Computed values

When a sheet of TaSe2 (+3% uniaxial strain along a shortest lattice vector) is calculated with GGA-PBEsol, the average nearest-neighbour interatomic distance is 2.574 Å, the separation of the outermost nuclei along the surface normal is 3.316 Å, the shortest center-to-vertex distance in the Se coordination polyhedron is 2.574 Å, the maximum first-shell bond length around selenium is 2.602 Å and the transverse in-plane strain ε_trans is -1.112 %. We ran PET-OMAD-S (machine-learned potential) on ZnPbPAs in I212121 (remark: without LO-TO splitting) and found that its maximum zone-center phonon frequency (no LO-TO splitting) is 320 1/cm.